Calculated properties

Formula	Symmetry	System	Theory	Remark	Result
La2ZnGa3Al4	P-4m2	Hg substituting for Ga (5-fold site), 1 in 12	WC	-	density of states within about 0.4 eV of the Fermi level 0.398 states/eV per atom
NbAsO5	P4/n	(100) surface, 13.2 Å film	HSE	-	surface energy 1.08 J/m2
Cs4Ca2Cl4IBr3	Amm2	-	revTPSS	doubtful: it includes the strain energy of another functional's geometry	energy of formation -2.17 eV/atom
Sb3Te2Se2	C2/m	substitutional S on the Te site, 8.33% S doping	DFT-LDA	-	density of states within about 0.4 eV of the Fermi level 0.370 states/eV per atom
Sr2TaNb4CO8	C2	far configuration	r²SCAN+SOC	-	density of states within about 0.4 eV of the Fermi level 0.174 states/eV per atom
ZrAg5	C2/m	substitutional Li on the Ag site (next to 12 Ag), 1/30 substitution	HSE	-	substitution energy -0.63 eV
HfSn3S6Se2	P3m1	neutral Sn self-interstitial, 36-atom supercell, referenced to the pure elements	r²SCAN+D3(BJ)	-	defect formation energy 0.74 eV
(100)-oriented GaAl4PSb4 surface	Imm2	6.4 Å thick	TASK	-	computed band gap 0.66 eV